Crystal & Space group & Case & Method & Result \\
\hline
orthorhombic Hf2 Ir5 Pt1 & No. 55 & neutral v_{Ir} center (site 1 of 3), 32-atom simulation cell & r²SCAN & average DOS within approximately ±0.4 eV of the Fermi level 0.632 states/eV per atom \\
monoclinic Mn1 P1 Se4 & No. 12 & Cl_{Se} center (next to 1 Mn and 2 P), substitution level 1/24 & r2SCAN+rVV10 & average DOS within approximately ±0.4 eV of the Fermi level 0.295 states/eV per atom; spin polarization near the Fermi level 35.14 %; total spin magnetic moment of the cell 14.12 μB; maximum spin magnetic moment on a single atom 3.226 μB \\
tetragonal Al1 In1 Mg6 & No. 123 & Mn_{Mg} center (next to 4 In and 8 Mg), substitution level 1/24 & GGA-PBEsol & average DOS within approximately ±0.4 eV of the Fermi level 0.436 states/eV per atom; spin polarization near the Fermi level -6.03 %; maximum spin magnetic moment on a single atom 3.683 μB \\
trigonal Hf3 S3 Se7 Ta2 & No. 156 & neutral v_{Se} center (site 7 of 7), 45-atom simulation cell & r2SCAN+D3(BJ) & average DOS within approximately ±0.4 eV of the Fermi level 0.422 states/eV per atom \\